First-principles data

- reduced-density amorphous InGaZnO4 (ρ = 5.24 g cm⁻³), Zn atom (neighbours O at 1.95, 1.95, 2.01 and 2.01 Å; nearest metal Zn at 2.96 Å; 4.18 Å from the defect) at interstitial H (charge 0; as H on metal; nearest metals Zn at 1.8 Å, Ga at 3.1 Å, Zn at 3.2 Å, In at 3.2 Å and In at 3.3 Å): r2SCAN meta-GGA (remark: a learned potential made the glass; the isotropic part lacks core polarization; this form is never the stable one in HSE06) ⁶⁷Zn isotropic hf coupling 2.9 MHz, smallest-magnitude ⁶⁷Zn A-tensor principal component 1.0 MHz, intermediate-magnitude principal value of the ⁶⁷Zn hyperfine tensor 1.2 MHz, ⁶⁷Zn hyperfine coupling Azz (largest-magnitude principal value) 6.6 MHz